Calculated properties

When the product complex of the gas-phase protolysis AlH2F + H2 → AlH3 + HF (singlet) is calculated with r2SCAN-D4//ωB97X-D3(BJ) (remark: not checked against measurements), the enthalpy relative to the separated reactants at 298 K is 143.2 kJ mol⁻¹.
We ran PBE0-D3(BJ)//ωB97X-D3(BJ) on the reactant complex of the gas-phase ligand exchange Cu(iPr-amd) + BCl3 → CuCl + BCl2N(C(CH3)(NCH(CH3)2))(CH(CH3)2) (singlet; iPr-amd: N,N'-diisopropylacetamidinate) (remark: not checked against measurements) and found that its enthalpy relative to the separated reactants at 298 K is -109.7 kJ mol⁻¹.
We ran PW6B95-D3(BJ)//ωB97X-D3(BJ) on an intermediate of the gas-phase ligand exchange Ir(cod)Cp + AlCl3 → Ir(cod)Cl + AlCpCl2 (singlet, with both the old and the new bonds; cod: 1,5-cyclooctadiene) (remark: not checked against measurements) and found that its enthalpy relative to the separated reactants at 298 K is -32.4 kJ mol⁻¹.
When an intermediate in the gas-phase protonolysis reaction Ta(OH)2I3 + H2O → Ta(OH)3I2 + HI (singlet, whose only reacting bonds are the old H-O and the new Ta-O) is calculated with r2SCAN-D4//ωB97X-D3(BJ) (remark: not checked against measurements), the enthalpy relative to the separated reactants at 298 K is -34.2 kJ mol⁻¹.
When the reactant complex of the gas-phase protolysis Hf(OH)3Cl + H2O → Hf(OH)4 + HCl (singlet) is calculated with PBE0-D3(BJ)//ωB97X-D3(BJ) (remark: not checked against measurements), the enthalpy relative to the separated reactants at 298 K is -53.7 kJ mol⁻¹.
We ran ωB97M-V//ωB97X-D3(BJ) on an intermediate of the gas-phase oxidative addition Rh(Me-amd)(CO) + H2S → RhH(Me-amd)(SH)(CO) (singlet, with both the old and the new bonds; Me-amd: N,N'-dimethylacetamidinate) (remark: not checked against measurements) and found that its enthalpy relative to the separated reactants at 298 K is -96.6 kJ mol⁻¹.
When the reactant complex of the gas-phase abstraction Pt(MeCp)(CH3)3 + F → Pt(MeCp)(CH2)(CH3)2 + HF (doublet) is calculated with ωB97M-V//ωB97X-D3(BJ) (remark: not checked against measurements), the enthalpy relative to the separated reactants at 298 K is -184.5 kJ mol⁻¹.
We ran r2SCAN-D4//ωB97X-D3(BJ) on the entrance-channel complex of the protolysis RuCl4(g) + (CH3)3CNH2(g) → Ru((CH3)3CNH)Cl3(g) + HCl(g) (singlet) (remark: not checked against measurements; a ground state's spin is unsure; spin-contaminated) and found that its enthalpy relative to the separated reactants at 298 K is -110.9 kJ mol⁻¹.
When an intermediate of the gas-phase ligand exchange Pt(acac)2 + AlI3 → Pt(acac)I + Al(acac)I2 (singlet, with both the old and the new bonds, off the path; acac: acetylacetonate) is calculated with PBE0-D3(BJ)//ωB97X-D3(BJ) (remark: not checked against measurements), the enthalpy relative to the separated reactants at 298 K is -153.5 kJ mol⁻¹.
We ran PBE0-D3(BJ)//ωB97X-D3(BJ) on the gas-phase IrCl3 + AlH(CH3)2 ligand-exchange product complex before dissociation into IrHCl2 and Al(CH3)2Cl (triplet) (remark: not checked against measurements; strong spin-orbit coupling is left out) and found that its enthalpy relative to the separated reactants at 298 K is -315.1 kJ mol⁻¹.
We ran r2SCAN-D4//ωB97X-D3(BJ) on the gas-phase RhH2Cl···SiH4 adduct formed prior to ligand exchange to RhH3 and SiH3Cl (singlet) (remark: not checked against measurements) and found that its enthalpy relative to the separated reactants at 298 K is -160.2 kJ mol⁻¹.
We ran r2SCAN-D4//ωB97X-D3(BJ) on the product complex (PC) for the abstraction Hf(CH3O)4(g) + NH2(g) → Hf(CH3O)3(HCHO)(g) + NH3(g) (doublet) (remark: not checked against measurements) and found that its enthalpy relative to the separated reactants at 298 K is -126.3 kJ mol⁻¹.
When the reactant complex of the gas-phase ligand exchange MoH(O)2Cl + AlH3 → MoH2(O)2 + AlH2Cl (singlet) is calculated with r2SCAN-D4//ωB97X-D3(BJ) (remark: not checked against measurements), the enthalpy relative to the separated reactants at 298 K is -106.6 kJ mol⁻¹.
We ran PW6B95-D3(BJ)//ωB97X-D3(BJ) on the initial complex formed between Ga(CH3)2(OH) and H2O in the gas phase before protolytic cleavage to Ga(CH3)(OH)2 and CH4 (singlet) (remark: not checked against measurements) and found that its enthalpy relative to the separated reactants at 298 K is -47.5 kJ mol⁻¹.
We ran PW6B95-D3(BJ)//ωB97X-D3(BJ) on the gas-phase SnH(CH3)3 + AlH3 ligand-exchange product complex before dissociation into SnH2(CH3)2 and AlH2(CH3) (singlet) (remark: not checked against measurements) and found that its enthalpy relative to the separated reactants at 298 K is -63.6 kJ mol⁻¹.
We ran ωB97M-V//ωB97X-D3(BJ) on the entrance-channel complex of the protolysis HfI4(g) + CH3C(O)OH(g) → Hf(CH3C(O)O)I3(g) + HI(g) (singlet) (remark: not checked against measurements) and found that its enthalpy relative to the separated reactants at 298 K is -84.5 kJ mol⁻¹.